1. Si [Fd-3m], (100) cleavage through a layer of substitutional Sb on Si sites, 1.69 Sb per nm² or 1 per 4 primitive cells of the plane, neutral cell, cut between atomic planes 1.36 Å apart: HSE06 on r2SCAN geometries (remark: not checked against measurements) change in the relaxed work of separation per Sb atom (its segregation energy from the crystal to the new surface, negative if it embrittles) -2.10 eV, relative change in the relaxed work of separation (from the pure crystal's) -19.8 %, relaxed work of separation (both faces together) 2.30 J/m²